In experiments on undoped InSe (γ, R3m), the band gap is 1.25 eV (single crystal, 298 K, PL peak energy, exfoliated multilayer flake about 20 nm thick, photoluminescence). We ran HSE06+D3(BJ) on Ir substituting for Se (site 1 of 2) in γ-InSe [R3m] (7.14% Ir) and found that its calculated widest gap near the Fermi level is 1.239 eV and its calculated gap between filled and empty levels is 0.000 eV.
We ran r2SCAN on a neutral Hf monovacancy (VHf) (next to 4 Fe and 4 Mn) in Hf4MnFe3 [P4/mmm] (vs. pure elements, 32 atoms/cell) (remark: doubtful: it includes the strain energy of another functional's geometry) and found that its formation energy is 3.87 eV.